Calculated properties

Q: What does r²SCAN give for Al5BN5P (space group Cm) (remark: doubtful: the result may have an error that comes from the set-up or the analysis)?
A: The average first-shell bond length around the Al site is 1.940 Å.

Q: What does r²SCAN give for Al3NP2 (space group P3m1) (on the lattice of Ga3NP2) (remark: doubtful: the result may have an error that comes from the set-up or the analysis)?
A: The average first-shell bond length around the Al site is 2.221 Å.